Calculated properties

At the r2SCAN-L level, monoclinic Mg2Ag4SnGeSe8 (C2, no. 5) shows an optical absorption threshold at 10 per micron of 1.744 eV, a power reflection coefficient at 589 nm of 27.30 %, an index of refraction n for 589 nm light of 2.650, a k at 589 nm of 1.122, an index of refraction n for 193 nm light of 2.071 and a k at 193 nm of 1.795. According to r2SCAN+D3(BJ), orthorhombic Bi3Sb5O4S8 (Imm2, no. 44) has an optical absorption threshold at 10 per micron of 0.997 eV, a power reflection coefficient at 589 nm of 47.40 %, an index of refraction n for 589 nm light of 3.511, a k at 589 nm of 2.520, an index of refraction n for 193 nm light of 1.284 and a k at 193 nm of 2.232. According to DFT-PBEsol, monoclinic SnGe5Se3Te3 (Cm, no. 8) has an optical absorption threshold at 10 per micron of 0.820 eV, a power reflection coefficient at 589 nm of 72.03 %, an index of refraction n for 589 nm light of 4.329, a k at 589 nm of 5.788, an index of refraction n for 193 nm light of 1.206 and a k at 193 nm of 2.164. At the DFT-PBEsol level, triclinic CsHg2TlTeSe3 (P1, no. 1) shows an optical absorption threshold at 10 per micron of 1.746 eV, a power reflection coefficient at 589 nm of 34.50 %, an index of refraction n for 589 nm light of 3.365, a k at 589 nm of 1.223, an index of refraction n for 193 nm light of 1.509 and a k at 193 nm of 1.609. According to DFT-PBEsol, BaAg2O2 (I41/amd) has an optical absorption threshold at 10 per micron of 2.361 eV, a power reflection coefficient at 589 nm of 25.63 %, an index of refraction n for 589 nm light of 3.036, a k at 589 nm of 0.201, an index of refraction n for 193 nm light of 1.603 and a k at 193 nm of 1.279. According to DFT-HSE06, Li4CaBi2 (C2/m) has an optical absorption threshold at 10 per micron of 2.076 eV, a power reflection coefficient at 589 nm of 41.69 %, an index of refraction n for 589 nm light of 4.580, a k at 589 nm of 0.528, an index of refraction n for 193 nm light of 0.772 and a k at 193 nm of 1.989. According to evGW0@r2SCAN, orthorhombic KHS (Pmc21, no. 26) has an optical absorption threshold at 10 per micron of 7.127 eV, a power reflection coefficient at 589 nm of 3.867 %, an index of refraction n for 589 nm light of 1.490, a k at 589 nm of 0.000, an index of refraction n for 193 nm light of 1.766 and a k at 193 nm of 0.110. According to rMGGAC, tetragonal B4C2SeS (I-4, no. 82) has an optical absorption threshold at 10 per micron of 4.652 eV, a power reflection coefficient at 589 nm of 22.22 %, an index of refraction n for 589 nm light of 2.784, a k at 589 nm of 0.002, an index of refraction n for 193 nm light of 4.327 and a k at 193 nm of 1.347. At the DFT-PBEsol level, orthorhombic yttrium lutetium oxide YLuO3 (Pnma, no. 62) shows an optical absorption threshold at 10 per micron of 5.076 eV, a power reflection coefficient at 589 nm of 14.46 %, an index of refraction n for 589 nm light of 2.227, a k at 589 nm of 0.000, an index of refraction n for 193 nm light of 2.710 and a k at 193 nm of 1.134. At the HSEsol level, monoclinic zirconium tungsten oxide ZrW2O8 (C2/m, no. 12) shows an optical absorption threshold at 10 per micron of 4.802 eV, a power reflection coefficient at 589 nm of 11.65 %, an index of refraction n for 589 nm light of 2.036, a k at 589 nm of 0.000, an index of refraction n for 193 nm light of 2.250 and a k at 193 nm of 1.257. At the GW (G0W0 from PBEsol) level, monoclinic AlB3N2P2 (Cm, no. 8) shows an optical absorption threshold at 10 per micron of 3.309 eV, a power reflection coefficient at 589 nm of 21.05 %, an index of refraction n for 589 nm light of 2.696, a k at 589 nm of 0.000, an index of refraction n for 193 nm light of 2.567 and a k at 193 nm of 1.327. At the DFT-r2SCAN level, trigonal Yb6O6Se2S (P-31m, no. 162) shows an optical absorption threshold at 10 per micron of 4.666 eV, a power reflection coefficient at 589 nm of 15.95 %, an index of refraction n for 589 nm light of 2.330, a k at 589 nm of 0.000, an index of refraction n for 193 nm light of 2.978 and a k at 193 nm of 0.959. According to DFT-PBEsol, rhombohedral Rh4BiP3S4 (R3, no. 146) has an optical absorption threshold at 10 per micron of 1.437 eV, a power reflection coefficient at 589 nm of 53.12 %, an index of refraction n for 589 nm light of 5.393, a k at 589 nm of 2.268, an index of refraction n for 193 nm light of 1.533 and a k at 193 nm of 1.994. According to DFT-HSE06, triclinic Na4Li4HfSnO8 (P-1, no. 2) has an optical absorption threshold at 10 per micron of 5.441 eV, a power reflection coefficient at 589 nm of 6.866 %, an index of refraction n for 589 nm light of 1.710, a k at 589 nm of 0.000, an index of refraction n for 193 nm light of 2.008 and a k at 193 nm of 0.375. At the TM level, a sulfur dopant on an oxygen site (SO) (site 1 of 2) in tetragonal YGe2TaO8 (I-4m2, no. 119) (3.12% S doping) shows an optical absorption threshold at 10 per micron of 4.029 eV, a power reflection coefficient at 589 nm of 14.89 %, an index of refraction n for 589 nm light of 2.257, a k at 589 nm of 0.000, an index of refraction n for 193 nm light of 2.315 and a k at 193 nm of 0.998. According to DFT-PBEsol, Li3BiO4 (Fmmm) (remark: doubtful: it relaxed to a cell whose proportions differ from the given one's by over 8%) has an optical absorption threshold at 10 per micron of 2.250 eV, a power reflection coefficient at 589 nm of 20.26 %, an index of refraction n for 589 nm light of 2.537, a k at 589 nm of 0.465, an index of refraction n for 193 nm light of 2.140 and a k at 193 nm of 0.994.